First-principles data

With HSE06 on r2SCAN geometries, we obtain for a Zn atom (with a share of the trapped electrons; neighbours O at 1.94, 2.03 and 2.13 Å; nearest metal Zn at 2.48 Å; 6.02 Å from the defect) at interstitial H (charge -1; as a hydroxyl; nearest metals Zn at 2.3 Å, In at 2.4 Å, Zn at 2.4 Å, Zn at 2.5 Å and Zn at 2.8 Å) in amorphous InGaZnO4 (remark: such values missed their lab check; a learned potential made the glass; it may ionize in a larger cell; metals trap two of the electrons, and in HSE06 such forms are almost never as stable as charge +1; includes a lasting rearrangement of the glass) a C_Q (e²qQ/h) of ⁶⁷Zn of -22.6 MHz and a η (EFG) of 0.65.
Calculations on a Zn atom (bonded to 3 O and 1 H; to 4 O without the defect; 1.72 Å from the defect) at an O vacancy holding one H (charge +1; as H on metal; the missing O was bonded to 1 In and 3 Zn; nearest metals Zn at 2.0 Å, Zn at 2.0 Å, In at 2.4 Å, Zn at 2.4 Å and Zn at 3.2 Å) in In-Zn-O in the amorphous phase (In:Zn at. ratio 1:3) with LAK on r2SCAN geometries (remark: such values missed their lab check; a learned potential made the glass) yield a C_Q (e²qQ/h) of ⁶⁷Zn of 16.5 MHz.
With HSE06 on r2SCAN geometries, we obtain for a Zn atom (bonded to 4 O at 1.89 to 2.02 Å) in amorphous 1:1:2 indium-gallium-zinc oxide (sample 1, generated by quenching, no defect introduced) (remark: such values missed their lab check; a learned potential made the glass) a C_Q (e²qQ/h) of ⁶⁷Zn of -16.0 MHz.